First-principles data

r²SCAN+U+rVV10 run on K2CoBr4 (P2_1/m, No. 11) finished: mean atomic spin moment of cobalt including its induced spin density = 3 Bohr magnetons
r2SCAN run on Mn2TaAl (P4/mmm, No. 123) finished: main component V_zz of the EFG tensor at Mn = -0.81 ×10²¹ V/m², quadrupole asymmetry parameter for manganese = 0.00, abs(C_Q) for Mn = 6.43 MHz, Mn NQR frequency ν_NQR (highest line) = 1.93 MHz, main component V_zz of the EFG tensor at Ta = 10.1 ×10²¹ V/m², quadrupole asymmetry parameter for tantalum = 0.00
r2SCAN run on AgInGa2 (P2_1/m, No. 11) finished: ε′(633 nm) = -23, dielectric loss factor ε″ at 633 nm wavelength = 28
r2SCAN run on NiCuP (F-43m) finished: ε_2^inter(0.5 eV) = 22, ε_2^inter(0.75 eV) = 5.8, ε_2^inter(1 eV) = 3.0, ε_2^inter(1.25 eV) = 1.5, ε_2^inter(1.5 eV) = 2.0, ε_2^inter(2 eV) = 4.1